Simulation summary

r²SCAN predicts that an YSeF(11-20) slab (space group P6_3/mmc) (5.9 Å film) has a computed smallest direct gap of 2.631 eV.
r²SCAN gives a Be2SrP2(101) slab (space group I4/mmm) (10.5 Å film) a computed smallest direct gap of 1.254 eV.